PET-OMat-S (machine-learned potential) run on SrCaNi2Al6 intermetallic (Amm2) finished: lowest optical-branch frequency at the BZ center (negative for an imaginary mode) = 93.37 cm⁻¹
r2SCAN-L run on IrNi5 intermetallic (Cmmm) finished: total magnetic moment per atom = 0.7 μB/atom
DFT (PBEsol) run on HfCo2Al intermetallic (P4/mmm) finished: volume per atom = 13 A^3/atom
PBEsol+DMFT run on CoPd4In3 (P2/m), +1.6% biaxial strain in the (001) plane finished: computed band gap = 0.0 eV
rev-vdW-DF2 run on Mo3S4Se2 (Cm), +3% (001) biaxial strain finished: harmonic mean of the directional hole effective masses = 0.805 m_0, ΔE vs. the undeformed cell = 10.49 meV/atom, avg. in-plane stress (+ = tension) = 2.869 GPa
DFT (PBEsol) run on Au2CuAl4 (C2/m), at 1 GPa finished: volume per atom = 17 A^3/atom
DFT (PBEsol) run on TiFe2Sn intermetallic (P4/mmm), in the unit cell of TiFe2Al finished: highest spin moment of any atom = 0.000 Bohr magnetons
DFT (PBEsol) run on La2GaAl2Sn intermetallic (P-6m2) finished: DOS within ~0.2 eV of EF = 0.433 states/eV per atom
HSE06 hybrid DFT run on barium gallium silver oxide Ba2GaAgO4 (P4/mmm) finished: computed minimum direct band gap = 3.029 eV, G_Hill = 37.03 GPa, VRH-averaged elastic modulus E = 98.26 GPa, elastic constant C11 = 153.2 GPa, elastic constant C12 = 71.91 GPa, elastic constant C13 = 64.53 GPa
HSE06+D3(BJ) run on TcF6 (R-3) finished: DOS within ~0.2 eV of EF = 0.709 states/eV per atom
DFT (PBEsol) run on Ca2SbH (P4/nmm) finished: electron effective mass m* = 0.47 m_0
DFT (PBEsol) run on cobalt iron aluminum silicide Co8Fe4AlSi3 (Pm-3m), -1.5% (001) biaxial strain finished: total magnetic moment per atom = 1.3 μB/atom